{"formula": "4H-SiC", "sg": "P63mc", "case": "vanadium at the silicon position, 4H polytype, quasi-cubic Si site, q = -1, spin moment 2 μB, defect density 1e20 cm⁻³, without phonon-carrier scattering, isotropic average", "xc": "HSE06 (partly with r2SCAN force constants) + T-matrix and Boltzmann transport", "remark": "the same calculation in r2SCAN missed its lab check on dopants that give free carriers; the defect's scattering is probably a little low; leaves out scattering by the defect's spin or reorientation; from a small supercell, whose images affect the defect strongly", "κ_lat at room temperature with boundary scattering (L = 20 nm) [W/m·K]": 26.6, "κ_lat at room temperature with boundary scattering (L = 100 nm) [W/m·K]": 58.8, "κ_lat at room temperature with boundary scattering (L = 1000 nm) [W/m·K]": 110}
{"formula": "wurtzite AlN", "sg": "P63mc", "case": "gold at the aluminum position (Au_Al), q = -2, w/o free-carrier scattering, directional avg.", "xc": "PBEsol (partly with r2SCAN force constants) + T-matrix and Boltzmann transport", "remark": "the same calculation in r2SCAN missed its lab check on dopants that give free carriers; the defect's scattering is probably a little low; may not be converged in the phonon mesh; from a small supercell, whose images affect the defect strongly; rough, as an atom is too loosely held to be harmonic", "phonon thermal conductivity at room temperature and a defect density of 1 × 10¹⁷ cm⁻³ [W/m·K]": 311, "κph (T = 300 K, n_def = 1 × 10¹⁸ cm⁻³) [W/m·K]": 299, "phononic thermal conductivity at room temperature with 1 × 10¹⁹ defects per cubic centimetre [W/m·K]": 246, "lattice thermal conductivity at room temperature for a defect concentration of 1 × 10²⁰ cm⁻³ [W/m·K]": 110, "phonon thermal conductivity at room temperature and a defect density of 1 × 10²¹ cm⁻³ [W/m·K]": 23.4}
{"formula": "ZnInGaO4", "sg": "R3m", "case": "B on Zn's site, ordered model, charge +1, no free-carrier scattering, 1e20 defects/cm³", "xc": "r2SCAN + T-matrix and Boltzmann transport", "remark": "this method missed its lab check on dopants that give free carriers; the defect's scattering is probably a little low; the real, disordered material conducts heat much less well", "κ_lat perpendicular to c at room temperature [W/m·K]": 21.4, "lattice thermal conductivity along the c axis at room temperature [W/m·K]": 16.6}